Simulation summary

r2SCAN run on Sr2RuZn6 (P-3m1) finished: ε2 at 3 eV excluding the intraband (Drude) term = 11, ε2 at 5 eV excluding the intraband (Drude) term = 3.9
r2SCAN+U run on CuRu3O12 (R3c) finished: convex hull distance ΔE_hull = 63 meV/atom, crystal density = 3.12 g/cm3
r2SCAN run on ordered Zr0.5Ti0.5Au3 (C2/m) finished: density of states at the Fermi level = 0.46 per eV per atom
r2SCAN run on CaAuIn (P-62m) finished: density of states at the Fermi level = 0.54 per eV per atom